DFT results

crystal  case  method  remark  result
amorphous In-Zn oxide (In:Zn = 5:1)  In atom (bonded to 6 O; 2.73 Å from the defect) at interstitial H (charge +1; as a hydroxyl; nearest metals Zn at 2.4 Å, In at 2.6 Å, In at 2.7 Å, In at 2.8 Å and Zn at 2.8 Å)  DFT (r2SCAN)  such values missed their lab check, which had only other elements; a learned potential made the glass  indium-115 quadrupolar coupling C_Q -238 MHz; electric-field-gradient (EFG) asymmetry η 0.50
amorphous In-Ga-Zn-O (In:Ga:Zn = 2:1:1)  In atom (bonded to 5 O; to 6 O without the defect; 2.41 Å from the defect) at an O vacancy holding one H (charge +1; as H on metal; the missing O was bonded to 3 In and 1 Zn; nearest metals In at 2.0 Å, Zn at 2.0 Å, In at 2.3 Å, In at 2.4 Å and Ga at 3.2 Å)  DFT (r2SCAN)  such values missed their lab check, which had only other elements; a learned potential made the glass  indium-115 quadrupolar coupling C_Q -99 MHz; electric-field-gradient (EFG) asymmetry η 0.49
amorphous In-Ga-Zn-O (In:Ga:Zn = 3:1:1)  In atom (bonded to 5 O; 3.69 Å from the defect) at an O vacancy (charge +2; the missing O was bonded to 1 In and 2 Ga; nearest metals Ga at 2.1 Å, Ga at 2.2 Å, In at 2.8 Å, In at 3.4 Å and In at 3.5 Å)  HSE06 on r2SCAN geometries  such values missed their lab check, which had only other elements; a learned potential made the glass  indium-115 quadrupolar coupling C_Q -175 MHz
amorphous In-Ga-Zn oxide (In:Ga:Zn = 2:3:1)  In atom (bonded to 5 O at 2.08 to 2.16 Å), defect-free, quenched sample 8  LAK on r2SCAN geometries  such values missed their lab check, which had only other elements; a learned potential made the glass  indium-115 quadrupolar coupling C_Q 288 MHz